free-standing Hf0.5Zr0.5O2 slab (parent phase: monoclinic P21/c, orientation: (101), cation layers: 8), Hf and Zr in alternate planes, with 3 H2O taken up on each face per 41 Å² cell
functional: r²SCAN+rVV10
remark: not checked against measurements
energy relative to the bulk monoclinic (P21/c) phase and free H2O at 0 K: 24.9 meV per cation